Computed values

clean GaAs(110) surface, etch step Cl2(g) → Cl (on 1 As) + Cl (on 1 Ga) (Cl2 breaking its Cl-Cl bond), simulation cell with a 1.35 nm² cross-section parallel to the surface
functional: rev-vdW-DF2//r2SCAN+rVV10
remark: not checked against measurements
reaction energy referenced to the separated reactants: -2.66 eV

H abstraction from H2O* by Me-amd* yielding OH* and HMe-amd* on the (10-11) surface of ruthenium, HMe-amd: N,N'-dimethylacetamidine, Me-amd: N,N'-dimethylacetamidinate
functional: optB88-vdW//rev-vdW-DF2
remark: not checked against measurements
reaction energy with each species adsorbed separately: -0.33 eV

*H2O + *Br → *HBr + *OH on Mo(111)
functional: r2SCAN+rVV10//rev-vdW-DF2
remark: not checked against measurements
reaction energy with each species adsorbed separately: 1.58 eV

clean Si(001)-(2×1) surface, reaction AsH3(g) → AsH2* + H* (dissociative adsorption) at facing atoms of two dimer rows (bare Si and bare Si), cell cross-section 2.36 nm² parallel to the surface
functional: RPBE//r2SCAN+rVV10
remark: not checked against measurements; a state with two lone dangling bonds may have a lower, spin-polarized form
energy of reaction, from isolated reactants to product: -1.48 eV

the reaction CoO(acac)* → CoO* + acac* on Co(0001), acac: acetylacetonate
functional: optB88-vdW//rev-vdW-DF2
remark: this method puts whole depositions too far uphill
reaction energy with each species adsorbed separately: 0.54 eV

HCO* dissociation to CH* + O* over ε-TaN(10-11) with N termination
functional: optB88-vdW//rev-vdW-DF2
remark: not checked against measurements
reaction energy with each species adsorbed separately: -1.52 eV

amorphous Si3N4 with 4.3 NH2 and 4.3 NH per 100 Å² of surface, reaction [C2H2N3]* + HfCl4 → Cl* + [C2H2N3]HfCl3 at a full inhibitor layer of 1,2,4-triazole (bound by triazole + NH2* → C2H2N3* + NH3; 3.4 per nm²), less one molecule per cell,, cell footprint 1.16 nm²
functional: HSE06-D3(BJ)//r2SCAN+rVV10
remark: not checked against measurements; its edge-sharing tetrahedra may be unusually reactive; one patch of a glass that a learned potential made; the slab has a lower form
ΔEr for forming the adsorbed products from the non-interacting reactants: -0.76 eV
E(separated products) − E(separated reactants): 0.15 eV

amorphous SiO2 with 4.1 OH per nm², reaction [C5H13O2Si]* + Ru(dmbd)(CO)3 → [C5H13O2Si]Ru(dmbd)(CO)2* + CO (Ru(dmbd)(CO)3 = tricarbonyl(2,3-dimethylbutadiene)ruthenium) at a full inhibitor layer of trimethoxy(propyl)silane (bound by Si(nPr)(OMe)3 + H* → SiC5H13O2* + CH4O; 2.8 per nm²), less one molecule per cell,, 1.45 nm² cell
functional: r2SCAN+rVV10
remark: not checked against measurements; one patch of a glass that a learned potential made; the slab has a lower form
ΔEr for forming the adsorbed products from the non-interacting reactants: 0.97 eV
E(separated products) − E(separated reactants): 1.15 eV

elementary step Ti(CH3)Cl3* → TiCl3* + CH3* over the Si termination of C49-TiSi2(021) indexed with a < c < b
functional: rev-vdW-DF2
remark: this method puts whole depositions too far uphill; the surface itself rearranges
reaction energy with each species adsorbed separately: -2.00 eV

reaction dmap* + NH3* → Hdmap* + NH2* on Cu(111), Hdmap: 1-dimethylamino-2-propanol, dmap: 1-dimethylamino-2-propoxide
functional: rev-vdW-DF2
remark: not checked against measurements
reaction energy with each species adsorbed separately: 0.84 eV

elementary step SiF3CH3* + * → CH3* + SiF3* on W(110)
functional: optB88-vdW//rev-vdW-DF2
remark: not checked against measurements
reaction energy with each species adsorbed separately: -0.93 eV

*CCHCHC → *CCHCC + *H over Rh(211)
functional: r2SCAN+rVV10//rev-vdW-DF2
remark: not checked against measurements; the slab's lower magnetic state isn't used
reaction energy with each species adsorbed separately: 0.58 eV

clean GaSb(110), reaction N (adatom) + Sb (top layer) → N (top layer) + Sb (adatom) (an adatom's exchange into the top layer), 1.58 nm² cell
functional: HSE06-D3(BJ)//r2SCAN+rVV10
remark: not checked against measurements; other bonds change too
reaction energy (negative = exothermic): 0.37 eV

fragmentation of surface-bound Ni(CH3N(CH3)CH2C(CH3)O) into adsorbed atomic nickel and adsorbed CH3N(CH3)CH2C(CH3)O on the silicon-terminated NiSi2(111) facet
functional: rev-vdW-DF2
remark: this method puts whole depositions too far uphill
reaction energy with each species adsorbed separately: 0.12 eV

H abstraction from CH3OH* by Me-amd* yielding CH3O* and HMe-amd* on the (111) surface of iridium, HMe-amd: N,N'-dimethylacetamidine, Me-amd: N,N'-dimethylacetamidinate
functional: RPBE//rev-vdW-DF2
remark: not checked against measurements
reaction energy with each species adsorbed separately: 0.81 eV

aminated monoclinic HfO2(001), with 3.8 bridging NH2 and 3.8 bridging OH per nm², etch step *Hf + *OH + HF(g) → *Hf-F + H2O(g) (HF turning OH into H2O), 1.06 nm² cell
functional: rev-vdW-DF2//r2SCAN+rVV10
remark: not checked against measurements; other bonds change too; the surface is metastable, as it has a lower form
energy of reaction between the separated reactants and the separated products: -0.28 eV
ΔE_rxn (separated reactants → adsorbed products, before desorption): -0.56 eV
E_des(product): 0.27 eV

decomposition of adsorbed SiH3SiH2SiH2 to adsorbed SiH3SiH2 and adsorbed SiH2 on Ni/Si-terminated NiSi(111)
functional: r2SCAN+rVV10//rev-vdW-DF2
remark: not checked against measurements
reaction energy with each species adsorbed separately: -0.69 eV

the reaction MoONCl* → MoON* + Cl* on Mo/N-terminated β-Mo2N(001)
functional: rev-vdW-DF2
remark: this method puts whole depositions too far uphill
reaction energy with each species adsorbed separately: 0.33 eV

dissociation of SiBr2I* into SiBr2* and I* on Si-terminated hexagonal MoSi2(10-11)
functional: optB88-vdW//rev-vdW-DF2
remark: not checked against measurements; the surface itself rearranges
reaction energy with each species adsorbed separately: -0.81 eV

clean Si(001)-(2×1) under +1.5% biaxial strain, reaction Ga (second layer) + Si (top layer) → Ga (top layer) + Si (second layer) (direct exchange between the top two layers; the two bonded atoms swap places directly, with no adatom or vacancy to help), cell cross-section 2.44 nm² parallel to the surface
functional: r2SCAN+rVV10
remark: not checked against measurements; a bare dimer is flat rather than buckled in some state; on this stretched face a flat dimer may be lower
reaction energy (negative = exothermic): -0.46 eV
ΔE to the best-site product found: -0.58 eV

elementary step CH3C(CH)CH3* + * → CH3C(C)CH3* + H* on TaSi2(10-12) with Si termination
functional: rev-vdW-DF2
remark: not checked against measurements
reaction energy with each species adsorbed separately: -0.05 eV

amorphous Al2O3 film surface with an areal OH density of 7.2/nm², reaction O-H* + InMe3 → O-InMe2* + CH4 (InMe3 = trimethylindium), cell footprint 1.11 nm²
functional: rev-vdW-DF2//r2SCAN+rVV10
remark: not checked against measurements; one patch of a glass that a learned potential made; the slab has a lower form
ΔEr for forming the adsorbed products from the non-interacting reactants: -2.30 eV
E(separated products) − E(separated reactants): -2.10 eV
energy of desorption of the volatile product: 0.21 eV

bare TiN(100), reaction [C6H5N]H* + TiCl4 → [C6H5N]TiCl3* + HCl at a full inhibitor layer of aniline (bound by aniline → C6H6N* + ½ H2; 4.5 per nm²), less one molecule per cell,, 1.78 nm² cell
functional: rev-vdW-DF2//r2SCAN+rVV10
remark: not checked against measurements
E(separated products) − E(separated reactants): -0.94 eV

surface reaction CH2C(CH2)NH* → CH2C(CH2)N* + H* on the Ni-terminated δ-Ni2Si(100) surface (axes b < a < c)
functional: rev-vdW-DF2
remark: not checked against measurements
reaction energy with each species adsorbed separately: 0.15 eV